{"formula": "Mn₂FeCo(100)", "sg": "I4̄m2, No. 119", "case": "6.9 Å film", "xc": "DFT-PBEsol", "remark": "doubtful", "mean NN distance [Å]": 2.365, "vertical distance between the film's topmost and bottommost nuclei [Å]": 5.278, "minimum interatomic distance [Å]": 2.295}
{"formula": "ScIn₄GaN₆", "sg": "Cm, No. 8", "case": "neutral antisite Sc on the In sublattice (site 3 of 4), 36-atom cell, from the pure elements", "xc": "DFT (LDA)", "remark": "doubtful: it includes the strain energy of another functional's geometry", "formation energy [eV]": -3.5}
{"formula": "CaInGe", "sg": "P63/mmc", "case": "neutral In vacancy, 36-atom cell", "xc": "DFT-r2SCAN", "D(E) averaged from about 0.4 eV below to about 0.4 eV above EF [states/eV per atom]": 0.197}
{"formula": "Y₄CoGa₃", "sg": "Pmm2, No. 25", "case": "neutral antisite Co on the Ga sublattice (site 2 of 3), 32-atom cell", "xc": "DFT (LDA)", "D(E) averaged from about 0.4 eV below to about 0.4 eV above EF [states/eV per atom]": 1.033}
{"formula": "B4N3P", "sg": "Amm2", "case": "Se substituting for P, 1 in 8", "xc": "DFT-r2SCAN", "length of lattice vector a [Å]": 2.736, "unit-cell parameter b [Å]": 5.548, "c [Å]": 7.797, "⟨d⟩ from the doped site to its 4 NNs [Å]": 1.901, "atomic volume change ΔΩ/Ω0 [%]": 0.687}
{"formula": "Ru₂RhAl₃", "sg": "P3̄m1, No. 164", "xc": "WC", "D(E) averaged from about 0.2 eV below to about 0.2 eV above EF [states/eV per atom]": 0.541}
{"formula": "MnNi₃", "sg": "P6₃/mmc, No. 194", "lab value": "MnNi3 (Pm-3m): ordered moment 3.18 μB (for Mn, ordered alloy, average Mn moment)", "xc": "HISS", "D(E) averaged from about 0.2 eV below to about 0.2 eV above EF [states/eV per atom]": 0.330, "near-EF spin polarization [%]": -43.64, "largest local spin magnetic moment μ_spin [μ_B]": 4.089}
{"formula": "PbBiO₂Cl(110)", "sg": "Cmcm, No. 63", "case": "10.2 Å film", "xc": "LAK", "CBM depth below vacuum [eV]": 2.6}
{"formula": "tetragonal perovskite strontium hafnate", "case": "Mg substitutional on Sr, 1 in 6", "xc": "SCAN+rVV10", "remark": "doubtful: it includes the strain energy of another functional's geometry", "substitution energy [eV]": 3.1}
{"formula": "SnGeSi", "sg": "P-3m1", "case": "neutral Ge vacancy, 24-atom cell", "xc": "DFT-r2SCAN", "average nearest-neighbor outward relaxation at the defect site [Å]": -0.547, "maximum host-atom displacement Δr_max [Å]": 2.050}
{"formula": "In₂Ga₂Se₃Te", "sg": "Pm, No. 6", "case": "neutral Ga monovacancy (site 4 of 4), 32-atom cell", "xc": "r2SCAN+rVV10", "calculated largest spacing between adjacent energy levels near the Fermi level [eV]": 0.556, "calculated highest occupied to lowest unoccupied eigenvalue gap [eV]": 0.000}
{"formula": "Tl₂O₂ClBr", "sg": "Pmm2, No. 25", "xc": "r2SCAN+D3(BJ)", "E_f [eV/atom]": -0.8}